Formula; System; Method; Remark; Oxygen-17 quadrupolar coupling C_Q [MHz]
InGaZnO4 with an amorphous structure; "O atom (bonded to 2 In, 1 Ga and 1 Zn; 2.82 Å from the defect) at an O vacancy holding two H (charge 0; as two H on metals; the missing O was bonded to 2 In and 1 Zn; nearest metals In at 2.0 Å, In at 2.4 Å, Zn at 3.2 Å, Ga at 3.3 Å and Ga at 3.6 Å)"; LAK on r2SCAN geometries; "such values missed their lab check; a learned potential made the glass"; 1.82